Formula & Symmetry & System & Functional & Remark & Result \\
\hline
Mg5Pd4Sn & P4/mmm & (110) facet, thickness t = 8.8 Å & r²SCAN & - & N(E) within ~0.2 eV of E_F 0.355 states/eV per atom \\
Au5CuSn6 & P-31m & (11-20) surface, 7.4 Å film & HSE06 & doubtful & N(E) within ~0.2 eV of E_F 0.482 states/eV per atom \\
Rh2Ni & P-3m1 & (10-10) surface, 6.8 Å film & HSE06 & - & N(E) within ~0.2 eV of E_F 0.550 states/eV per atom; spin polarization ratio near the Fermi energy -25.62 %; largest local magnetic moment (spin contribution) 1.155 μ_B \\
CaLaPdAu & - & (110) film, about 10 Å thick, with Cu for the outermost Au & HSE06 & - & N(E) within ~0.2 eV of E_F 0.631 states/eV per atom \\
La5Pt2 & C2/c & (001) facet, thickness t = 7.2 Å & WC & - & N(E) within ~0.2 eV of E_F 1.138 states/eV per atom \\
V5Mo & C2/m & (110) facet, thickness t = 11.0 Å & r²SCAN & - & N(E) within ~0.2 eV of E_F 1.433 states/eV per atom \\
W5As4 & I4/m & (110) surface, 20.3 Å film & rev-vdW-DF2 & - & N(E) within ~0.2 eV of E_F 0.475 states/eV per atom \\
CrIr5 & Amm2 & - & HSE06 & - & N(E) within ~0.2 eV of E_F 0.666 states/eV per atom \\
CoGa2 & I4/mmm & - & TM & - & N(E) within ~0.2 eV of E_F 0.566 states/eV per atom \\
Hf5Te4 & I4/m & - & PBEsol & - & N(E) within ~0.2 eV of E_F 0.550 states/eV per atom \\
HfNbAg & P4/nmm & (001) facet, thickness t = 9.6 Å & GAM & - & N(E) within ~0.2 eV of E_F 1.653 states/eV per atom \\
TaWS3Se & Pm & - & LDA & - & N(E) within ~0.2 eV of E_F 0.403 states/eV per atom \\
NbW2AlN4 & P3m1 & (11-20) surface, 7.5 Å film & r²SCAN & - & N(E) within ~0.2 eV of E_F 0.183 states/eV per atom \\
CaMgGa3 & I-4m2 & - & LDA & - & N(E) within ~0.2 eV of E_F 0.250 states/eV per atom \\
WCo8 & I4/mmm & (001) facet, thickness t = 7.0 Å & HSEsol & - & N(E) within ~0.2 eV of E_F 0.249 states/eV per atom; spin polarization ratio near the Fermi energy 29.60 %; largest local magnetic moment (spin contribution) 2.100 μ_B \\
NiAuZn3 & P2_1/m & (010) facet, thickness t = 3.7 Å & HSE06 & - & N(E) within ~0.2 eV of E_F 0.342 states/eV per atom \\
W2Al5 & P4/mbm & (100) facet, thickness t = 4.6 Å & HISS & - & N(E) within ~0.2 eV of E_F 0.359 states/eV per atom \\
TaMoN2 & P-6m2 & (11-20) facet, thickness t = 5.7 Å & r2SCAN+SOC & - & N(E) within ~0.2 eV of E_F 0.435 states/eV per atom \\
La3Bi2Se & P-3m1 & (10-10) facet, thickness t = 15.7 Å & LDA & - & N(E) within ~0.2 eV of E_F 0.518 states/eV per atom \\
HfPt2Cu & I4/mmm & (100) surface, 5.9 Å film & r²SCAN & - & N(E) within ~0.2 eV of E_F 0.825 states/eV per atom \\
TiRu2Si & Fm-3m & (110) surface, 6.3 Å film & PBEsol & - & N(E) within ~0.2 eV of E_F 0.652 states/eV per atom \\
V2RhC & R3m & - & BEEF-vdW & - & N(E) within ~0.2 eV of E_F 0.770 states/eV per atom; mean Fermi speed 2.726 10⁵ m/s \\
Cu3Au-type CrPt3 & - & (311) facet, thickness t = 5.8 Å & r²SCAN & - & N(E) within ~0.2 eV of E_F 0.915 states/eV per atom; spin polarization ratio near the Fermi energy 35.96 %; largest local magnetic moment (spin contribution) 3.461 μ_B \\
Ba3Ag2Sn2 & C2/m & - & PBEsol & - & N(E) within ~0.2 eV of E_F 0.609 states/eV per atom \\
MoNi2Si2 & P4/mbm & (100) facet, thickness t = 16.8 Å & rVV10 & - & N(E) within ~0.2 eV of E_F 0.422 states/eV per atom \\
Pd2AgSn & Fm-3m & (110) surface, 6.8 Å film & LDA & - & N(E) within ~0.2 eV of E_F 0.487 states/eV per atom \\
FeAs & - & (001) film, about 9 Å thick, with P for the outermost As & r²SCAN & - & N(E) within ~0.2 eV of E_F 0.560 states/eV per atom; spin polarization ratio near the Fermi energy -25.20 %; largest local magnetic moment (spin contribution) 2.358 μ_B \\
Sc4FeCo3 & I4/mmm & - & PBEsol+SOC & - & N(E) within ~0.2 eV of E_F 0.614 states/eV per atom \\
AuCrTe2 & R-3m & (11-20) surface, 5.9 Å film & r²SCAN & - & N(E) within ~0.2 eV of E_F 0.291 states/eV per atom; spin polarization ratio near the Fermi energy 91.99 %; largest local magnetic moment (spin contribution) 3.582 μ_B \\
HfIn2 & - & (010)-oriented slab, ~14 Å thick, outermost In replaced by Sn & optB86b-vdW & - & N(E) within ~0.2 eV of E_F 0.478 states/eV per atom \\
Co2Pt2Ni3 & C2/m & - & r²SCAN & - & N(E) within ~0.2 eV of E_F 0.802 states/eV per atom; spin polarization ratio near the Fermi energy -66.54 %; Voigt–Reuss–Hill shear modulus 93.87 GPa; VRH-averaged elastic modulus E 246.9 GPa; largest local magnetic moment (spin contribution) 2.086 μ_B; isotropic Poisson ratio (VRH) 0.315 \\
Hf3Ta2S2Se8 & Cm & two-dimensional structure, 1-layer & r2SCAN+D3(BJ) & - & N(E) within ~0.2 eV of E_F 0.320 states/eV per atom \\